{"formula": "Ba4GeSe2", "sg": "I-42d", "case": "no spin", "xc": "r2SCAN meta-GGA", "ΔHf [eV/atom]": -1.59}
{"formula": "Ca2Th3Ge3C", "sg": "P6_3/mcm", "xc": "r2SCAN meta-GGA", "ΔHf [eV/atom]": -0.77}
{"formula": "BaLaScOsSiO3", "sg": "P4/nmm", "xc": "r2SCAN meta-GGA", "ΔHf [eV/atom]": -2.59}
{"formula": "Na3Ga3Sb4", "sg": "I-43d", "xc": "r2SCAN meta-GGA", "ΔHf [eV/atom]": -0.28}
{"formula": "TaO(AsO4)", "sg": "Pca21", "xc": "r2SCAN meta-GGA", "ΔHf [eV/atom]": -2.23}
{"formula": "Ca2AuN", "sg": "R-3m", "xc": "r2SCAN meta-GGA", "ΔHf [eV/atom]": -0.91}
{"formula": "CsSc2ThTe2", "sg": "P-3m1", "xc": "r2SCAN meta-GGA", "ΔHf [eV/atom]": -0.65}
{"formula": "CaFeMoSb2(PO4)6", "sg": "R3", "xc": "r²SCAN+U", "ΔHf [eV/atom]": -2.34}
{"formula": "Ni9O14", "sg": "C2", "xc": "r²SCAN+U", "ΔHf [eV/atom]": -0.89}
{"formula": "ScCdSbTe", "sg": "P4/mmm", "xc": "r²SCAN+rVV10", "ΔHf [eV/atom]": -0.71}
{"formula": "Sc12Co6Ge", "sg": "Im-3", "xc": "r2SCAN meta-GGA", "ΔHf [eV/atom]": -0.25}
{"formula": "Fe6Sb3As", "sg": "P63/m", "xc": "r2SCAN meta-GGA", "ΔHf [eV/atom]": 0.09}
{"formula": "Pd2Nb5Mo2N6", "sg": "P3m1", "xc": "r²SCAN+rVV10", "ΔHf [eV/atom]": -1.00}
{"formula": "Nb2InB", "sg": "Cmcm", "xc": "r2SCAN meta-GGA", "ΔHf [eV/atom]": -0.31}
{"formula": "Ni7In4Sn3", "sg": "P6/m", "xc": "r2SCAN meta-GGA", "ΔHf [eV/atom]": -0.21}
{"formula": "Sr2LaAl2O7", "sg": "I4/mmm", "xc": "r2SCAN meta-GGA", "ΔHf [eV/atom]": -3.21}